First-principles data

| Crystal | Space group | Method | net magnetization [μB per atom] |
|---|---|---|---|
| orthorhombic Cs2OsO4 | Pnma | r²SCAN | 0.00 |
| tetragonal Rh2H | P-4m2 | r²SCAN | 0.63 |